{"formula": "K2Bi(CO3)(PO4)", "sg": "P21/m", "xc": "r²SCAN shifted to the HSE06 gap + spin-orbit coupling", "589 nm refractive index along an indicatrix axis inclined at 34° to a": 1.68, "index of refraction along b at a wavelength of 589 nm": 1.70, "refractive index at 589 nm at 35° to the c axis": 1.74}
{"formula": "CaH₃SBr₃", "sg": "Cm, no. 8", "xc": "r²SCAN+rVV10 shifted to the HSE06 gap", "index of refraction along b at a wavelength of 589 nm": 1.85, "refractive index at 589 nm at 38° to the c axis": 1.88, "589 nm refractive index along an indicatrix axis inclined at 38° to a": 1.88}